{"compound": "loss of one Cl atom from adsorbed BCl₂ to the Rh(100) surface, leaving BCl* and Cl*", "method": "harmonic transition-state theory on RPBE//rev-vdW-DF2", "remark": "no saddle was found on the path", "log10(k_1/s⁻¹), forward step, T = 200 °C": 11.5, "log10(k_1/s⁻¹), forward step, T = 300 °C": 11.9, "log10(k_1/s⁻¹), forward step, T = 400 °C": 12.3, "log10 of the reverse reaction rate per site in s⁻¹ at unit coverages and 300 °C": 1.6}
{"compound": "loss of the cyclo-CH₂CHCHCHCHCH ligand from Ru(cyclo-CH₂CHCHCHCHCH)(CO)₃* to the Ru(101̄5) surface, leaving Ru(CO)₃*", "method": "harmonic transition-state theory on rev-vdW-DF2", "remark": "this method missed its lab check on barriers; an adsorbate's ring lies on the surface, and has nearly left its metal", "log10(k_1/s⁻¹), forward step, T = 200 °C": 9.3, "log10(k_1/s⁻¹), forward step, T = 300 °C": 10.0, "log10(k_1/s⁻¹), forward step, T = 400 °C": 10.5}
{"compound": "the reaction Sc(MeCp)3* + H* → Sc(MeCp)2* + MeCpH* on Al/Sc-terminated Al3Sc(111) precovered with 6.9 H per nm²", "system": "2.03 nm² cell, MeCpH: 1-methylcyclopentadiene", "method": "harmonic transition-state theory on rev-vdW-DF2", "remark": "this method missed its lab check on clean surfaces' barriers; the surface itself rearranges; the layer rearranges into a higher form than its reference, and a lower one may exist; the search may have missed a lower arrangement of the layer; the path may rise further; the barrier may be too low, as DFT didn't follow the whole path; only an estimate, as no saddle converged; may be too fast, as any rise to the separated fragments isn't counted", "log10 of the forward reaction rate per site in s⁻¹ at unit coverages and 200 °C": -1.5, "log10 of the forward reaction rate per site in s⁻¹ at unit coverages and 300 °C": 1.2, "log10 of the forward reaction rate per site in s⁻¹ at unit coverages and 400 °C": 3.1}
{"compound": "the reaction Ir(CH2CHCH2)(CO)3* → Ir(CH2CHCH)(CO)3* + H* on Ir(100)", "method": "harmonic transition-state theory on r2SCAN+rVV10//rev-vdW-DF2", "remark": "the same calculation in rev-vdW-DF2 missed its lab check on barriers; it probably has a faster way to split", "log10(k_1/s⁻¹), forward step, T = 200 °C": 10.2, "log10(k_1/s⁻¹), forward step, T = 300 °C": 10.7, "log10(k_1/s⁻¹), forward step, T = 400 °C": 11.0, "log10 of the reverse reaction rate per site in s⁻¹ at unit coverages and 300 °C": 4.1, "log10 of the reactive sticking probability at 300 °C": 0.0}
{"compound": "splitting of surface-bound CH₄ into surface-bound CH₃ and H on the Al/Co-terminated (110) face of CoAl already carrying 4.4 AlCl adsorbates per square nanometer", "system": "0.91 nm² surface supercell", "method": "harmonic transition-state theory on optB88-vdW//rev-vdW-DF2", "remark": "the same calculation in rev-vdW-DF2 missed its lab check on clean surfaces' barriers; the program warned about an electronic state", "log10(k_1/s⁻¹), forward step, T = 200 °C": 4.1, "log10(k_1/s⁻¹), forward step, T = 300 °C": 5.2, "log10(k_1/s⁻¹), forward step, T = 400 °C": 6.0}
{"compound": "reaction Al(N(CH3)2)(hfac)* → Al(hfac)* + N(CH3)2* on Al/Cu-terminated θ-CuAl2(101)", "system": "hfac: hexafluoroacetylacetonate", "method": "harmonic transition-state theory on r2SCAN+rVV10//rev-vdW-DF2", "remark": "the same calculation in rev-vdW-DF2 missed its lab check on barriers", "log10(k_1/s⁻¹), forward step, T = 200 °C": 2.4, "log10(k_1/s⁻¹), forward step, T = 300 °C": 4.4, "log10(k_1/s⁻¹), forward step, T = 400 °C": 5.8, "log10 of the reverse reaction rate per site in s⁻¹ at unit coverages and 300 °C": 8.6}
{"compound": "the reaction Ni(Cp)* → Ni* + (Cp)* on Al-terminated NiAl(100)", "method": "harmonic transition-state theory on r2SCAN+rVV10//rev-vdW-DF2", "remark": "the same calculation in rev-vdW-DF2 missed its lab check on barriers; a much lower path may exist; the saddle is mainly another motion than the bond's breaking", "log10(k_1/s⁻¹), forward step, T = 200 °C": -0.7, "log10(k_1/s⁻¹), forward step, T = 300 °C": 1.6, "log10(k_1/s⁻¹), forward step, T = 400 °C": 3.2, "log10 of the reverse reaction rate per site in s⁻¹ at unit coverages and 300 °C": 4.7}
{"compound": "decomposition of surface-bound MoBr₄ to surface-bound MoBr₃ and Br on Mo(110) with 3.6 coadsorbed C₂H₅ per nm²", "system": "1.12 nm² surface supercell", "method": "harmonic transition-state theory on RPBE//rev-vdW-DF2", "remark": "an adsorbed state may be short-lived; the saddle has no imaginary mode on a rigid slab; an earlier saddle may be higher; may be too fast, as any rise to the separated fragments isn't counted; further bonds break past the saddle", "log10(k_1/s⁻¹), forward step, T = 200 °C": 11.1, "log10(k_1/s⁻¹), forward step, T = 300 °C": 11.4, "log10(k_1/s⁻¹), forward step, T = 400 °C": 11.6}
{"compound": "SiH₃CH₃* → CH₃* + SiH₃* step on a mixed Co/Si-terminated CoSi(100) slab carrying 1.9 co-adsorbed Cp per nm²", "system": "1.56 nm² surface supercell", "method": "harmonic transition-state theory on optB88-vdW//rev-vdW-DF2", "remark": "the same calculation in rev-vdW-DF2 missed its lab check on clean surfaces' barriers; it may split as it lands", "log10(k_1/s⁻¹), forward step, T = 200 °C": 0.5, "log10(k_1/s⁻¹), forward step, T = 300 °C": 2.5, "log10(k_1/s⁻¹), forward step, T = 400 °C": 3.9}
{"compound": "the reaction SiCH3* + H* → CH4* + Si* on Pt(111)", "method": "harmonic transition-state theory on rev-vdW-DF2", "remark": "this method missed its lab check on barriers", "log10 of the forward reaction rate per site in s⁻¹ at unit coverages and 200 °C": -10.0, "log10 of the forward reaction rate per site in s⁻¹ at unit coverages and 300 °C": -6.0, "log10 of the forward reaction rate per site in s⁻¹ at unit coverages and 400 °C": -3.2, "log10 of the reverse reaction rate per site in s⁻¹ at unit coverages and 300 °C": -0.4}
{"compound": "reaction NH* + O* → OH* + N* on Al/Cu-terminated η2-CuAl(001) (axes b < c < a)", "method": "harmonic transition-state theory on RPBE//rev-vdW-DF2", "log10 of the forward reaction rate per site in s⁻¹ at unit coverages and 200 °C": -2.9, "log10 of the forward reaction rate per site in s⁻¹ at unit coverages and 300 °C": -0.2, "log10 of the forward reaction rate per site in s⁻¹ at unit coverages and 400 °C": 1.7, "log10 of the reverse reaction rate per site in s⁻¹ at unit coverages and 300 °C": 5.3}
{"compound": "CH₃N(CH₂)CHC(CH₂)O* → CH₃N(CH)CHC(CH₂)O* + H* on the Ni/Si-terminated NiSi(010) surface (lattice parameters b < a < c)", "method": "harmonic transition-state theory on RPBE//rev-vdW-DF2", "log10(k_1/s⁻¹), forward step, T = 200 °C": 1.2, "log10(k_1/s⁻¹), forward step, T = 300 °C": 3.4, "log10(k_1/s⁻¹), forward step, T = 400 °C": 4.9, "log10 of the reverse reaction rate per site in s⁻¹ at unit coverages and 300 °C": 4.4}